Relaxed structures from a DFT study of the aqueous cleavage of the Si-Ge bond of Si(GeH3)F2-GeH3 (a cluster model of SiGe) by F⁻; 3 further explicit waters

They can include metastable forms and fragments. Learned potentials proposed many of the starting structures.

An intermediate (3 F, 2 Ge, 12 H, 3 O and 1 Si atoms, charge -1, singlet), relaxed in B3LYP-D4 in a continuum of water:
21
pbc="F F F"
F -2.283 0.464 1.553
Si -1.292 -0.176 0.328
F -0.433 -1.157 1.475
Ge -2.416 1.017 -1.526
Ge 0.417 1.596 0.564
F -2.325 -1.51 0.064
O -0.142 -1.058 -1.104
O 2.191 -1.527 1.999
O 2.452 -1.2 -0.693
H -3.653 1.887 -1.127
H -2.969 0.125 -2.687
H -1.501 2.039 -2.277
H 1.421 1.756 -0.62
H -0.251 3.005 0.651
H 1.343 1.555 1.824
H -0.457 -1.952 -1.316
H 0.854 -1.128 -0.949
H 2.533 -0.774 2.505
H 1.228 -1.356 1.914
H 2.791 -0.309 -0.872
H 2.493 -1.297 0.293
